Simulation summary

When MnP-type NiSi in Pnma (+2% biaxial strain in the (100) plane) is calculated with hybrid DFT (HSE06), the lowest optical phonon at the zone centre (negative if imaginary) is 149.0 cm⁻¹.
When rhombohedral gadolinium indate in R-3c, rhombohedral is calculated with DFT (PBEsol), the lowest optical phonon at the zone centre (negative if imaginary) is -161.6 cm⁻¹.
When monoclinic HgZnSe2 in Cm, monoclinic is calculated with DFT (PBEsol), the lowest optical phonon at the zone centre (negative if imaginary) is 21.94 cm⁻¹.
We ran PET-OMat-S (machine-learned potential) on tetragonal tin(IV) selenide in I-42d, tetragonal (-4.5% strain along the [110] axis, no transverse cell relaxation) and found that its lowest optical phonon at the zone centre (negative if imaginary) is 36.01 cm⁻¹.
We ran DFT (r2SCAN) on wurtzite beryllia in P63mc, hexagonal ([0001], [1-100] shear strain component = +5.4%) and found that its lowest optical phonon at the zone centre (negative if imaginary) is 335.9 cm⁻¹, its mean lattice thermal conductivity at 300 K is 321.9 W/(m K), its lattice thermal conductivity across the c axis at 300 K is 328.5 W/(m K), its lattice thermal conductivity along the c axis at 300 K is 308.6 W/(m K) and its mean lattice thermal conductivity at 300 K with a single isotope of each element is 328.7 W/(m K). Experimentally, unstrained BeO (P63mc) has a thermal conductivity of 2.2 W/(cm K) (ceramic, 99.5% BeO) and a thermal conductivity of 240 W/(m K) (99.5% pure ceramic). Experimentally, unstrained BeO (bromellite, P63mc) has a thermal conductivity of 370 W/(m K) (in the basal plane).
We ran vdW-DF3-opt1 on FeSi2 in P4/mmm (-2% uniaxial strain along [001]) and found that its lowest optical phonon at the zone centre (negative if imaginary) is 225.6 cm⁻¹.
We ran hybrid DFT (HSE06) on trigonal BaNiZnCl6 in P312, trigonal and found that its lowest optical phonon at the zone centre (negative if imaginary) is 58.20 cm⁻¹.
When trigonal AgCuAl in P-3m1, trigonal is calculated with EAM (force field), the lowest optical phonon at the zone centre (negative if imaginary) is 53.64 cm⁻¹.
We ran PET-OMat-S (machine-learned potential) on TiTaNb2N4 in P4mm and found that its lowest optical phonon at the zone centre (negative if imaginary) is 80.85 cm⁻¹.
We ran hybrid DFT (HSE06) on orthorhombic Y2AlSi2 in Immm, orthorhombic (biaxially strained by +1% in the (001) plane, cell otherwise fixed) and found that its lowest optical phonon at the zone centre (negative if imaginary) is 135.9 cm⁻¹.
When Ga2S2Te in I41md (+1.5% biaxial strain in the (110) plane) is calculated with DFT (PBEsol), the lowest optical phonon at the zone centre (negative if imaginary) is 44.88 cm⁻¹, the mean electronic relative permittivity is 6.656 and the long-wavelength refractive index (mean over directions) is 2.580.
When orthorhombic ScSbO4 in Cmmm, orthorhombic (ε_[010] = +0.8%, uniaxial) is calculated with DFT (PBEsol), the lowest optical phonon at the zone centre (negative if imaginary) is 114.7 cm⁻¹, the mean lattice thermal conductivity at 300 K is 29.08 W/(m K) and the mean lattice thermal conductivity at 300 K with a single isotope of each element is 29.22 W/(m K).
When TeBr3 in Cm (at 0.5 GPa) is calculated with optB88-vdW, the lowest optical phonon at the zone centre (negative if imaginary) is 34.18 cm⁻¹.
When orthorhombic SrPtH4 in Immm, orthorhombic is calculated with SevenNet-0 (machine-learned potential), the lowest optical phonon at the zone centre (negative if imaginary) is -109.5 cm⁻¹.
When monoclinic K2SrCd2S4 in C2/m, monoclinic is calculated with DFT (PBEsol), the lowest optical phonon at the zone centre (negative if imaginary) is 50.10 cm⁻¹, the mean electronic relative permittivity is 4.597 and the long-wavelength refractive index (mean over directions) is 2.144.
When monoclinic CsKPdO2 in C2/m, monoclinic (lattice fixed to that of KRbPdO2) is calculated with MACE-MPA-0 (machine-learned potential), the lowest optical phonon at the zone centre (negative if imaginary) is 22.60 cm⁻¹.